Simulation summary

PtPd9Zn2 (P4/mmm), Ni_Pd defect (site 1 of 4), substitution level 1/36 by DFT-r2SCAN → substitution energy 0.15 eV
Cu2ZnSnS4 (I-42m), Pb substituting for Cu, 1 in 10 by r2SCAN+rVV10 → substitution energy 1.78 eV
HfZr3Sn2N2 (P3m1), Na_Zr defect (site 1 of 3), substitution level 1/12 by optB88-vdW (remark: doubtful: it includes the strain energy of another functional's geometry) → substitution energy 1.51 eV
ordered Ga0.75Al0.25As (P3m1), N_As defect (site 6 of 8), substitution level 1/24 by DFT (LDA) (remark: doubtful: it includes the strain energy of another functional's geometry) → substitution energy 0.14 eV
Y2PdSe (R-3m), Te_Se defect, substitution level 1/7 by vdW-DF-cx (remark: doubtful: it includes the strain energy of another functional's geometry) → substitution energy 0.92 eV
Zr3AlCN (P-3m1), Ta substituting for Zr (next to 3 C), 1 in 18 by MS-B86bl (remark: doubtful: it includes the strain energy of another functional's geometry) → substitution energy 0.19 eV
monoclinic Nb6C5 (C2/m), Ag_Nb defect (site 2 of 2), substitution level 1/18 by SevenNet-l3i5 (machine-learned potential) → substitution energy 4.27 eV
SrMg2Cu2Sn2 (R-3m), In_Mg defect, substitution level 1/8 by DFT-HSE06 → substitution energy 0.77 eV